Calculated properties

crystal & symmetry & case & observed & theory & remark & result \\
\hline
amorphous HfO2 film surface with an areal OH density of 6.7/nm² & - & bis(cyclopentadienyl)dimethylhafnium adsorbed on a full inhibitor layer of acetylacetone (enol) (bound by Hacac + OH* → C5H7O2* + H2O; 3.3 per nm²), surface cell area 1.19 nm² & - & r2SCAN+rVV10 & not checked against measurements; one patch of a glass that a learned potential made & E_ads of the molecule (negative = bound) -0.64 eV \\
one Y adatom on free-standing monolayer 1H-MoS2 carrying a columnar O double substitution of S & - & at the transition state for crossing the sheet & - & r2SCAN+rVV10 & - & perpendicular distance from the mid-plane of the sheet 0.00 Å; Q_B(Y) 1.74 e; μ_Y (Hirshfeld) 0.13 Bohr magnetons; net magnetic moment (spin) 1 Bohr magnetons; minimum Y–O separation 2.10 Å; minimum Y–Mo separation 2.49 Å \\
gas-phase ligand exchange Ni(CH2CHCH2)Cp + AlCl3 → Ni(CH2CHCH2)Cl + AlCpCl2 & - & - & - & r2SCAN-D4//ωB97X-D3(BJ) & not checked against measurements & singlet TS enthalpy at 298 K with respect to the isolated reactants (step 1 of 2) -34.8 kJ/mol \\
Al(CH3)I2 adsorbed on Al3Sc(111) exposing both Al and Sc atoms & - & - & - & RPBE//rev-vdW-DF2 & the same calculation in rev-vdW-DF2 missed its lab check & chemisorption or physisorption energy (negative if bound) -1.12 eV; ΔE_f [Al(s), CH4(g), HI(g), H2(g) reference] -2.36 eV \\
amorphous In-Ga oxide (In:Ga = 2:1) & - & In atom (bonded to 6 O; 3.95 Å from the defect) at interstitial H (charge -1; as H on metal; nearest metals In at 1.9 Å, In at 1.9 Å, In at 2.8 Å, In at 3.0 Å and In at 3.3 Å) & - & HSE06 on r2SCAN geometries & such values missed their lab check, which had only other elements; a learned potential made the glass; usually not the lowest form at this charge; includes a lasting rearrangement of the glass & ¹¹⁵In NMR quadrupolar coupling parameter C_Q 217 MHz \\
a-InGaZnO4 (cooling rate 270 K/ps) & - & O atom (neighbours Zn at 1.92 Å (which has 4 O), Zn at 2.08 Å (4 O), In at 2.16 Å (5 O), In at 2.28 Å (5 O); 3.24 Å from the defect) at an O vacancy (charge +2; the missing O was bonded to 1 In, 1 Ga and 1 Zn; nearest metals In at 2.6 Å, Zn at 2.7 Å, Zn at 2.8 Å, Ga at 2.9 Å and In at 3.1 Å) & - & r²SCAN & such values missed their lab check; a learned potential made the glass; includes a lasting rearrangement of the glass; the sign means little, as η is near 1 & C_Q(¹⁷O) 2.31 MHz; η (EFG) 0.89 \\
H-terminated Si(001)-(2×1) with a single P atom as the dimer partner of the first atom & - & reaction H* + H* → H2(g) (recombinative desorption) at neighbouring atoms of two dimers in one row (Si-H and Si-H), no H on P, 2.36 nm² surface cell & - & rev-vdW-DF2//r2SCAN+rVV10 & not checked against measurements & reaction energy ΔE_r to the isolated products 2.25 eV; pre-desorption reaction energy (to adsorbed products) 2.17 eV; desorption energy of the gas-phase product 0.08 eV \\
zinc-blende ZnSe & F-43m & As on Se's site & ZnSe (F-43m): defect level above the valence band 105 meV, or 0.105 eV (for As, acceptor, Se site, approximate), defect level above the valence band 110 meV (for As, acceptor, approximate value) & HSE06 & the host's gap may be too narrow; not checked against measurements & (0/−1) acceptor level above the valence band 0.61 eV; (0/−1) acceptor level below the conduction band 1.82 eV \\
SiHCl on Ni(111) & - & - & - & rev-vdW-DF2 & some starts fell apart, so it may be short-lived & shortest interfacial Si–Ni bond, adsorbate Si to surface Ni 2.18 Å; shortest interfacial Cl–Ni bond, adsorbate Cl to surface Ni 2.43 Å; d(Si–H) in the adsorbate 1.50 Å; d(Si–Cl) in the adsorbate 2.21 Å \\
am-Ga2O3 & - & O atom (bonded to 3 Ga; 3.54 Å from the defect) (the lower in coupling of 2 such) at interstitial H (charge +1; as a hydroxyl; nearest metals Ga at 2.4 Å, Ga at 2.5 Å, Ga at 2.8 Å, Ga at 3.3 Å and Ga at 3.3 Å) & - & r²SCAN & such values missed their lab check; a learned potential made the glass; includes a lasting rearrangement of the glass & C_Q(¹⁷O) 3.61 MHz; η (EFG) 0.87 \\
BBr3 on Mo(111) & - & - & - & rev-vdW-DF2 & some starts fell apart, so it may be short-lived & ΔE_ZPE,ads -0.03 eV; Bader charge on the adsorbate (net) -0.97 e; work function shift on adsorption at 1 adsorbate per 1.2 nm² 0.08 eV; highest unscaled harmonic adsorbate frequency ω_max 450 1/cm \\
nitrogen loss from adsorbed HfNCl2 (HfNCl2* → HfCl2* + N*) on the Hf/N-terminated HfN(100) slab & - & - & - & optB88-vdW//rev-vdW-DF2 & this method puts whole depositions too far uphill; the program warned about an electronic state & ΔE_r (each adsorbed species calculated separately) 2.29 eV \\
amorphous In-Ga-Zn-O (In:Ga:Zn = 1:1:2) & - & O atom (bonded to 1 In, 1 Ga and 2 Zn at 1.88 to 2.28 Å), quenched, defect-free, sample ID 2 & - & r²SCAN & such values missed their lab check; a learned potential made the glass & C_Q(¹⁷O) -3.68 MHz; η (EFG) 0.51 \\
CH3CCH adsorbed on Si-terminated PtSi(011) (axes b < a < c) & - & - & - & detailed balance with unit sticking on rev-vdW-DF2 & this method missed its lab check on binding energies & log10 of the thermal desorption rate constant k_des in s⁻¹ at 200 °C -5.7; log10 of the thermal desorption rate constant k_des in s⁻¹ at 300 °C -1.7; log10 of the thermal desorption rate constant k_des in s⁻¹ at 400 °C 1.0 \\
amorphous In-Ga-Zn-O (In:Ga:Zn = 3:1:2) & - & O atom (neighbours Ga at 1.96 Å (which has 5 O), In at 2.04 Å (5 O), In at 2.20 Å (5 O), In at 2.24 Å (6 O)), defect-free, quenched sample 4, rearranged to a lower-energy structure, broadened by 1 eV, energy axis aligned to the experimental ZnO peak & - & LAK with a full core hole on r2SCAN geometries & such values missed their lab check; a learned potential made the glass & O K-edge absorption onset at a cross section of 0.25 Mb 531.95 eV; O K-edge XAS centroid (528–548 eV) 538.49 eV; photon energy of the 1st of 2 absorption maxima at the oxygen K edge 535.2 eV; O K-edge absorption peak energy (2nd of 2 peaks) 537.5 eV \\
OH-terminated α-cristobalite SiO2(101) with 4.9 single Si-OH groups per nm² & - & band of the O-H stretch of weakly hydrogen-bonded OH bonded to Hf and Si (one mode per cell) at the reacting site after the step O-HfCl3* + H2S → O-HfCl2(SH)* + HCl (earlier: HfCl4 binds at O-H and loses Cl as HCl), 1.6 nm² surface cell & - & r2SCAN+rVV10 & the product may have lower forms & ⟨d⟩ of the stretching bonds 0.975 Å; Cartesian IFC between the bonded atoms in the bond direction 44.1 eV/Å²; H-bond length d(H···O) 2.31 Å \\
zinc-blende GaP & F-43m, no. 216 & V_Ga, q = 0, S = 3/2, approximately T_d symmetry & - & DD-PBE0 on HSE06 geometries & such values missed their lab check; not corrected for spin contamination; values under 150 MHz may be the supercell's & spin-spin contribution to the zero-field splitting D 0.00 MHz; magnitude of the zero-field splitting parameter E (spin-spin contribution only) 0.00 MHz \\
hexagonal LiIr & P-6m2, no. 187 & - & - & LAK & not checked against measurements & total Fermi surface area, summed over both spins 37.5 Å⁻²; Fermi velocity averaged over the Fermi surface 8.27 ×10⁵ m/s; N(E_F) 0.565 states/(eV atom) \\
nitrogen incorporated in place of oxygen in an amorphous oxide of In, Ga and Zn in the atomic ratio 4:1:1 & - & O site, d(In–O) = 2.07, 2.10, 2.23 Å in the defect-free cell, E_F = E_CBM, chemical potentials from ½N2 and ½O2 & - & HISS & a learned potential made the glass; not checked against measurements, and a related check on crystals missed; a single hole may be bound too weakly; one site in one model & E_form, charge state 0 4.79 eV \\
wurtzite AlN & P63mc & interstitial H next to interstitial H, in its lowest form at each charge & - & HSE06 & the pair may not be bound; not checked against measurements & (+2/0) transition level above the valence band 2.30 eV; pressure coefficient of the (+2/0) transition level relative to the valence band maximum -14 meV/GPa; linear pressure coefficient of E_CBM − ε(+2/0) 58 meV/GPa \\
O vacancy near the interface of orthorhombic Hf0.5Zr0.5O2(100) on amorphous SiO2 & - & 2.1 Å into the amorphous SiO2 from interface 2, at a site bonded to 2 Si, Fermi level at the VBM of orthorhombic Hf0.5Zr0.5O2, against O2 molecules & - & HSE06 & one site in one model; not checked against measurements & E_form(q = +1) 4.60 eV; E_form(q = 0) 5.17 eV \\
hexagonal MoTe2 & - & Al_i, dopant-favourable growth limit, μ_Al − μ_Al(elemental) = -0.78 eV & - & r2SCAN+rVV10 with HSE06 band edges & a lower state may be missing; not checked against measurements & defect formation energy at the valence band maximum (q = +2) 1.71 eV; defect formation energy at the valence band maximum (q = +1) 1.90 eV; ΔH_f (E_F = E_VBM + E_g/2) 2.49 eV \\
4H-SiC & - & Y_C, Y_C(k) center in the 4H lattice, off-site geometry, q = +2, 1 unpaired electron, ignoring phonon scattering by electrons and holes, average over x, y and z & - & HSE06 (partly with r2SCAN force constants) + T-matrix and Boltzmann transport & the same calculation in r2SCAN missed its lab check on dopants that give free carriers; the defect's scattering is probably a little low; leaves out scattering by the defect's spin or reorientation; from a small supercell, whose images affect the defect strongly & defect concentration for a 10% reduction in lattice thermal conductivity at room temperature 1.1e+18 per cm³; defect concentration for a 50% reduction in lattice thermal conductivity at room temperature 1.8e+19 per cm³ \\
wurtzite ZnO & P63mc & Ag on Zn's site next to interstitial H, charge 0, atom: O with 3 Zn at 1.92 to 1.95 Å and 1 Ag at 2.20 Å, 2.2 Å from the defect & - & HSE06 ΔSCF on r2SCAN geometries & such values missed their lab check & O 1s core-electron binding energy shift (ΔCEBE) relative to the pristine lattice -0.53 eV \\